DFT results

ωB97M-V/SMD//B3LYP-D4 predicts that the aqueous oxidation of the Ge-H bond of GeH(SiH3)2-H (a SiGe cluster model) by peracetic acid with HF (3 further explicit waters, etchant at 1 mol/L, its parts already together, one-step oxidation) (remark: this method missed its lab check; B3LYP-D4 and ωB97M-V disagree, so the saddle may be misplaced; probably too high, as this functional overestimates saddles with a long O-O bond; ωB97M-V's barriers for Ge and SiGe are far above those from measured etch rates) has an effective activation Gibbs energy at 25 °C (maximum rise above the lowest preceding minimum, reactants included) of 127.3 kJ mol⁻¹ and a base-10 logarithm of the per-bond Eyring rate in s⁻¹ at 25 °C and a pre-associated etchant concentration of 1 mol L⁻¹ of -9.5. ωB97M-V/SMD//B3LYP-D4 predicts that the oxidation of the Ge–Ge bond in the Ge model cluster GeH2(GeH3)-GeH3 by aqueous Br2 (3 further explicit waters, etchant at 1 mol/L, one-step oxidation) (remark: this method missed its lab check; ωB97M-V's barriers for Ge and SiGe are far above those from measured etch rates) has an effective activation Gibbs energy at 25 °C (maximum rise above the lowest preceding minimum, reactants included) of 103.8 kJ mol⁻¹, a decadic logarithm of the Eyring–Polanyi rate per bond in s⁻¹ at 25 °C with etchant at 1 mol dm⁻³ of -5.4 and a log_10 of the second-order transition-state theory rate constant per bond in M⁻¹ s⁻¹ (25 °C, dilute limit) of -5.4.